{"compound": "As₂Se₃", "space_group": "C2/m", "system": "two-dimensional (2D) nanosheet, 1L nanosheet", "method": "LDA", "hole effective mass (harmonic mean over directions) [mₑ]": 0.690}